Computed values

SevenNet-0+D3(BJ) (machine-learned potential) predicts that Sn substituting for Sb (site 3 of 4) in In5Al2Sb7 [Imm2] (1 in 14) has a ΔE_sub of 0.3 eV.
rVV10 gives NbSe2H [R3m] a polycrystalline shear modulus in the Voigt-Reuss-Hill approximation of 30.58 GPa, a Young's modulus (Voigt–Reuss–Hill average) of 76.86 GPa, an elastic modulus C11 of 181.1 GPa, an elastic modulus C12 of 55.10 GPa, an elastic modulus C13 of 14.01 GPa and an elastic modulus C33 of 50.39 GPa.
HSE06+D3(BJ) gives vanadium-site Bi (Bi_V) (site 2 of 2) in Mo2V2S3Se5 [Pm] (1 in every 4 substituted) a mean density of states in a window of roughly ±0.4 eV centred on E_F of 0.211 states/eV per atom, an electron spin polarization in an energy window around E_F of -13.24 % and a maximum local spin moment of 1.324 Bohr magnetons.
r2SCAN predicts that Mn-site Ni (Ni_Mn) in intermetallic V3Mn2Fe [P4/mmm] (1 in every 8 substituted) (remark: doubtful: the average over energy may be far from the value at the Fermi level itself, and can even change the other way) has a mean density of states in a window of roughly ±0.4 eV centred on E_F of 0.605 states/eV per atom.
PBEsol predicts that a neutral vacancy on the Au sublattice (V_Au) in intermetallic AuCu5 [Cmmm] (supercell size: 36 atoms, chemical potential limit: Au-rich) has a formation energy E_f of 1.6 eV.
r2SCAN gives the (110) surface of SnPtGe [F-43m] (11.0 Å film) (remark: doubtful) a mean density of states in a window of roughly ±0.2 eV centred on E_F of 0.374 states/eV per atom.
PBEsol gives IrSiTe [P2_1/c] a calculated minimum vertical band gap of 1.240 eV.
HSE06 gives a Ba2Zn2O2SeTe(11-20) slab [P3m1] (d_slab = 6.3 Å) a calculated energy band gap of 3.0 eV.
PBEsol gives a (11-20) slab of titanium rhodium carbide Ti2RhC [R-3m] (d_slab = 7.4 Å) a surface energy of 2.6 J/m^2.
HSE06 gives the barium strontium copper oxide BaSrCu2O8 [P1] a mean bond length at the Sr site for 6-fold coordination of 2.592 angstrom.
HSE06 gives the (110) surface of Pb5S3Se2 [I4/mmm] (12.0 Å film) a calculated energy band gap of 1.8 eV.
rVV10 predicts that a neutral vacancy on the Ge sublattice (V_Ge) in GaGeSb [P-3m1] (24-atom cell, chemical potentials of the pure elements) (remark: doubtful: it includes the strain energy of another functional's geometry) has a formation energy E_f of 0.8 eV.
vdW-DF-cx gives InAl2PSb2 [Imm2] a calculated energy band gap of 0.9 eV.
TM predicts that intermetallic Mg3ZrPt2 [Pmc2_1] (remark: doubtful: it includes the strain energy of another functional's geometry) has an enthalpy of formation of -0.6 eV/atom.
HSE06 predicts that a neutral O interstitial in AuAg7 [Fm-3m] (32-atom cell, Au-rich) (remark: doubtful: it includes the strain energy of another functional's geometry) has a formation energy E_f of 1.4 eV.
HSE06 gives intermetallic YTi2Ga2 [I4/mmm] (remark: doubtful: it includes the strain energy of another functional's geometry) an enthalpy of formation of -0.5 eV/atom.